DFT results

Compound	Symmetry	Case	Method	Remark	Result
orthorhombic SiGe	#38	neutral Si vacancy (V_Si) (next to 3 Ge and 1 Si), +1.5% biaxial (10-10) strain, 32-atom supercell, Ge-rich conditions	PBEsol	doubtful	E_f 2.64 eV
trigonal Nb₂W₃Mo₄ (10-10)	#164	7.7 Å thin film	r2SCAN	-	E_vac − EF 4.04 eV
triclinic BaCdP₂O₇	#2	S-on-O substitution (S_O) (site 2 of 7), sublattice concentration 1/28	r2SCAN	doubtful: the cell isn't fully relaxed	computed max. energy gap near EF 4.163 eV; computed energy separation between the highest filled and lowest empty states 4.163 eV
Ba3SiCl2	Immm	-	PET-OMAD-S+D3(BJ) (machine-learned potential)	-	bulk modulus K 25 GPa